According to RPBE, SiH₄/Cu(110), clean surface (coverage 0.93 per nm², intact) (remark: at best metastable, as a reacted form is lower in r2SCAN+rVV10) has a shortest adsorbate–surface Si–Cu distance of 2.41 Å.